DFT results

CaNiSb in P213 by DFT (PBE) -> energy of formation -0.57 eV/atom
CsLaAc₄Bi₄S₂ in #164 by optB86b-vdW -> computed band gap 0.00 eV